| Compound | Symmetry | Case | Method | Remark | Result |
|---|---|---|---|---|---|
| hydroxylated monoclinic HfO2(-111), with 2.3 terminal OH and 2.3 bridging OH per nm² | - | N atom (bonded to O and Co) of intact adsorbed Co(CO)3(NO), coverage 0.76 per nm² | HSE06 ΔSCF on r²SCAN+rVV10 geometries | not checked against measurements; a bond of the surface opens | binding-energy shift ΔE_b of the N 1s photoemission peak, taking N attached to both O and Co in gas-phase Co(CO)3(NO) as zero -2.95 eV |
| quartz (silicon(IV) oxide) | P3221 | complex formed by silicon-site boron and silicon-site gallium, most stable geometry for each charge state | HSE | the supercell may bias an open shell's anisotropy; not checked against measurements | formation enthalpy change ΔH_f of the defect (q = -1, E_F = E_VBM) at -1.5% hydrostatic volumetric strain -11 meV; formation enthalpy change ΔH_f of the defect (q = -1, E_F = E_VBM) at +1.5% hydrostatic volumetric strain 9 meV; E_form(ε_biax = -2%) − E_form(ε_biax = 0), (001) plane, q = -1, E_F = E_V -22 meV; E_form(ε_biax = +2%) − E_form(ε_biax = 0), (001) plane, q = -1, E_F = E_V -3 meV; ΔE_form (-1% strain, uniaxial stress ∥ [100], q = -1, E_F at VBM, most stable orientation) -31 meV; ΔE_form (+1% strain, uniaxial stress ∥ [100], q = -1, E_F at VBM, most stable orientation) -37 meV |